Calculated properties

GaSb in F-43m, Zn on Ga's site at the Ga core of the 90° Shockley partial, Burgers vector 1/6⟨112⟩, line along ⟨110⟩, glide plane (111), core structure: glide set, with the double-period reconstruction, one defect per 17.3 Å of line by r2SCAN meta-GGA => nearest-neighbor distance of Zn in bulk, q = -1 2.62 Å, Löwdin atomic charge on Zn in the bulk (q = -1) 1.17 e